According to PBE, monoclinic SmK₃As₂S₈ in C2/c, #15 has a formation energy of -0.92 eV/atom.